Computed values

| Crystal | Space group | Method | Result |
|---|---|---|---|
| LuNbSe4 | #15 | SevenNet-l3i5 (machine-learned potential) | bulk elastic modulus 58 GPa |
| La3YSc4Sb4 | #107 | r2SCAN | volume per atom 28.0 Å³/atom |
| BaV2O6 | C222 | HISS | calculated band gap 5.33 eV |
| antiperovskite Sr3SnO | Pm-3m | PBEsol | volume per atom 26.5 Å³/atom |